With PBEsol + Boltzmann transport with a constant mean free path, we obtain for Sn3Sr5 [I4/mcm, #140] (r2SCAN lattice parameters and atomic positions) (remark: not checked against measurements; the structure isn't fully relaxed) an orbital MR (B ⊥ I, Bλ = 100 T nm, three-axis average) of 4.4 %, an orbital MR (B ⊥ I, Bλ = 1000 T nm, three-axis average) of 120 %, an orbital Δρ/ρ (B ∥ I, three-axis average, Bℓ = 100 T nm) of 0.99 % and an orbital Δρ/ρ (B ∥ I, three-axis average, Bℓ = 1000 T nm) of 9.9 %.

Calculations on the reactant complex of the gas-phase reaction CoCp(CO) + Si(OH)2(OSiH3)2 → CoH(OSi(OH)(OSiH3)2)Cp(CO) (triplet; second reactant: a molecular model of a geminal silanol; surface modeled: silica) with r²SCAN-D4//ωB97X-D3(BJ) (remark: not checked against measurements) yield a relative enthalpy at 298 K (vs. separated reactants) of -41.5 kJ mol⁻¹.